First-principles data

Within DFT-r2SCAN, Te on O's site in monoclinic HfO2 in P21/c (on the O site with 4 Hf neighbours at a mean 2.20 Å, net spin 1 μB at charge +3 and 0 μB at charge +2, in a metastable form at charge +2) (remark: it has rearranged away from the named sites; one charge is never the lowest (negative U); such values missed their lab check) is found to have a full width at half maximum of the emission band at 0 K for electron capture at charge +3 of 0.53 eV.